DFT results

Zr2Co2In (P4/mbm) by r2SCAN+rVV10 => ΔH_f -0.35 eV per atom